Computed values

* CsCl-type ScRh, pair of Rh_Sc and Sc_Rh antisite defects, charge: 0: DFT-r2SCAN energy to exchange two nearby atoms 4.06 eV
* C12A7 electride (Ca6Al7O16), (100) slab, Ca-terminated, with 2 O beneath: DFT-r2SCAN work function 2.7 eV; vs lab value: Ca6Al7O16 (I-43d): work function = 2.4 eV (electride C12A7:e-)
* Mg2CdS3 in Fdd2, N on S's site, site 16b at 0.0 0.25 0.37, in the growth that favours it most: r2SCAN with HSE06 band edges formation energy with Fermi level at valence band top (charge +3) 1.99 eV, formation energy with Fermi level at valence band top (charge +2) 2.06 eV, formation energy with Fermi level at valence band top (charge +1) 2.63 eV, formation energy with Fermi level at valence band top (charge 0) 3.34 eV, formation energy with Fermi level at valence band top (charge -1) 4.41 eV
* B2 PdCu (110), PdCu-terminated, with PdCu beneath: DFT-r2SCAN tensile surface stress averaged over directions 1.8 N/m